α-cristobalite SiO2(101) with 4.9 single silanols per nm², band of the Si-O stretch of OH bonded to Si (mixed with the motion of the slab's own bonds; the higher in wavenumber of 2 such; 2 modes per cell) at the reacting site after the step O-H* + SiMe3(NC4H8) → O-SiMe2(NC4H8)* + CH4, 1.6 nm² cell / PBEsol (remark: such values missed their lab check in r2SCAN+rVV10; the product may have lower forms) / harmonic wavenumber (intensity-weighted mean): 964 cm-1